{"compound": "Ca3LaAl8", "space_group": "R3m", "system": "neutral Ca vacancy (next to 12 Al, 1 Ca and 3 La), 48-atom cell", "method": "r²SCAN", "mean outward relaxation of the nearest neighbours around the defect [angstrom]": -0.024, "maximum host-atom displacement Δr_max [angstrom]": 0.190}
{"compound": "CdZn4S2Te3", "space_group": "Cm", "system": "neutral sulfur vacancy (VS) (next to 4 Zn), supercell size: 30 atoms", "method": "r²SCAN", "mean outward relaxation of the nearest neighbours around the defect [angstrom]": 0.128, "maximum host-atom displacement Δr_max [angstrom]": 0.806}